DFT results

When a (110)-oriented surface of PtTa [Pmma] (d<sub>slab</sub> = 8.7 Å) is calculated with v2-sregTM, the density of electronic states g(E) within roughly 0.2 eV on either side of the Fermi level is 0.732 states/eV per atom.
We ran BEEF-vdW on a (100)-oriented surface of In<sub>2</sub>Cu<sub>2</sub>Sb [C2/m] (d<sub>slab</sub> = 12.8 Å) and found that its density of electronic states g(E) within roughly 0.2 eV on either side of the Fermi level is 0.460 states/eV per atom.
When the (10-10) surface of La3CoGa3Ge2 [P-62m] (18.6 Å film) is calculated with SOGGA, the density of electronic states g(E) within roughly 0.2 eV on either side of the Fermi level is 0.528 states/eV per atom, the DOS spin polarization near E<sub>F</sub> is 2.93 % and the maximum site-projected spin moment is 0.173 μ_B.
When Ta5Nb4Pt [P4/mmm] is calculated with OFR2, the density of electronic states g(E) within roughly 0.2 eV on either side of the Fermi level is 1.098 states/eV per atom.